Within HSE06, the F-Cl pair (F_i–Cl_C) in 4H-silicon carbide (P6_3mc, hexagonal) (4H polytype, charge -1, spin 1/2, on the hexagonal site of C, about C1 symmetry, nucleus: C with 4 Si at 1.84 to 1.89 Å, 1.84 Å from the atom with the most spin) is found to have an isotropic HFCC for ¹³C of 22.6 MHz, a ¹³C anisotropic hyperfine parameter b (A∥ = a + 2b) of 2.45 MHz, a Voronoi spin population of the atom of 0.030 electrons, a s-projected spin magnetization within the atom's PAW sphere of 0.003 electrons and a l = 1 component of the spin population in the atom's PAW sphere of 0.006 electrons.
A loss peak (mostly the rock of CH3 bonded to N) in the infrared difference spectrum (after less before, reacting groups only, field normal to the surface, 20 cm-1 line width) of the step NMe2* → NMe* + CH3* (earlier: NMe2 is adsorbed alone) on clean (110) surface of molybdenum (1.1 nm² surface cell) was studied in r2SCAN+rVV10 (remark: such values missed their lab check in r2SCAN+rVV10; the product may have lower forms), where its harmonic frequency equals 1195 cm⁻¹.
Pd replacing Y (Pd_Y) in YAG (YAG) was studied in HSE06, where its ZPL position for electron capture by a center of charge 0 equals 3.95 eV, its Franck-Condon shift dFC for capture of an electron by a center of charge 0 equals 1.53 eV, its mean energy of the phonons coupled to electron capture by a center of charge 0 equals 58 meV, its classical CC-diagram barrier to nonradiative electron trapping by a defect of charge 0 equals 0.95 eV, its luminescence band maximum for radiative capture of an electron by the defect with charge 0 equals 2.41 eV and its emission FWHM at 300 K for electron capture in charge state 0 equals 0.78 eV.
Within DD-PBE0 on r2SCAN geometries, an extra Co atom in amorphous AlN (mean over cells' lowest sites) (remark: not checked against measurements; a learned potential made the glass; charge or spin leaves the guest in some cells) is found to have a (3+/2+) defect level above the top of the valence band of 0.46 eV.
Within PBEsol, the band of the antisymmetric C-H stretch of CH3 bonded to Si (6 modes per cell) at the reacting site after the step O-H* + SiMe3(NMe2) → O-SiMe3* + HNMe2 on OH–Si(111) with one OH on every atop site (1.2 nm² surface cell) (remark: an idealized termination; the product may have lower forms) is found to have a mean bond distance of the stretching bonds of 1.104 angstrom.
The P-In pair (P_Ge–In_Ge) in Ge (germanium) (at the measured lattice, charge 0, atom: P with 3 Ge at 2.39 Å and 1 In at 2.56 Å, part of the defect) was studied in PBEsol ΔSCF on r2SCAN geometries (remark: such values missed their lab check, which had only other elements; one k-point can split like atoms by about 0.3 eV; less sure, as charge may have moved towards the hole), where its P 2p core-level shift with respect to P_Ge in the +1 charge state equals -0.55 eV.
Ni at the Ru(0001)/TiN(001) coincidence interface (one solute atom per 1.01 nm², with TiN strained 3.1% and -0.2% to fit a 16:11 surface-cell match at 4.3° rotation) was studied in r²SCAN (remark: this method missed its lab check; an idealized interface, with no sites tried inside the TiN), where its Rice-Wang change in cleavage work per impurity atom (negative when embrittling), impurity left on the TiN side of the cleaved interface equals 2.84 eV and its W_sep(segregated) − W_sep(clean) per unit area, solute on the TiN fracture surface equals 0.45 J m-2.
Rh on Zn's site in wurtzite ZnO (P63mc) (charge +2, spin 1/2, about Cs symmetry, nucleus: O with 4 Zn at 1.94 to 1.98 Å, 4.95 Å from the atom with the most spin, mean of 2 alike) was studied in HSE06, where its a_iso(¹⁷O) equals -3.05 MHz, its axial component of the ¹⁷O hyperfine tensor, (A∥ − A_iso)/2 equals -1.35 MHz, its ¹⁷O quadrupole coupling constant equals -0.46 MHz, its ηQ equals 0.10, its Voronoi spin population of the atom equals 0.007 electrons and its l = 1 component of the spin population in the atom's PAW sphere equals 0.007 electrons.
Within rev-vdW-DF2, the band of the rock of CH2 bonded to C and N (mixed with the rock of CH3 bonded to C; rock of CH3 bonded to N; the higher in wavenumber of 2 such; one mode per cell) at the reacting site before the step O-H* + (O)2Hf(NEtMe)2* → (O)3Hf(NEtMe)* + HNEtMe (earlier: Hf(NEtMe)4 binds at O-H and loses NEtMe as HNEtMe, then the grafted group loses NEtMe as HNEtMe to another O-H) on a-SiO2 terminated by OH at an areal density of 4.1 nm⁻² (1.5 nm² surface cell) (remark: not checked against measurements; one small patch, and a learned potential made the glass) is found to have a surface-normal component of the infrared intensity per cell of 3.0 km/mol.
An O atom (bonded to 2 Ga and 1 Zn; 2.83 Å from the defect) at interstitial H (charge -1; as H on metal; nearest metals Ga at 1.6 Å, Zn at 2.2 Å, Zn at 2.8 Å, Ga at 2.9 Å and Ga at 3.0 Å) in amorphous Ga-Zn oxide (Ga:Zn = 5:1) was studied in HSE06 on r2SCAN geometries (remark: such values missed their lab check; a learned potential made the glass; usually not the lowest form at this charge), where its ¹⁷O C_Q equals 5.21 MHz.
Ga on As's site next to a vacancy of As in zinc-blende GaAs (F-43m) (charge +2, spin 1/2, about Cs symmetry, nucleus: As with 4 Ga at 2.39 to 2.47 Å, 3.98 Å from the atom with the most spin, mean of 2 alike) was studied in PBEsol on HSE06 geometries (remark: probably depends on the cell's size), where its quadrupole coupling constant e²qQ/h of ⁷⁵As equals 33.5 MHz and its Voronoi spin population of the atom equals 0.014 electrons.
Within r2SCAN+rVV10//rev-vdW-DF2, the surface reaction MoCl5_ads → MoCl4_ads + Cl_ads on tetragonal MoSi2(110) terminated by both Mo and Si atoms (remark: the same calculation in rev-vdW-DF2 missed its lab check) is found to have a barrier height from the adsorbed reactant to the transition state of 0.41 eV and a transition-state energy relative to the gas-phase reactant of -5.63 eV.